{"compound": "InAlAsSb", "space_group": "P3m1", "method": "HISS+SOC", "calculated Eg [eV]": 0.41}
{"compound": "tantalum tungsten sulfide TaW3S8", "space_group": "Imm2", "system": "Cl at the S position (site 4 of 4), 1 out of 16", "method": "r²SCAN+D3(BJ)-ATM", "DOS near EF (about ±0.4 eV) [states/eV per atom]": 0.156}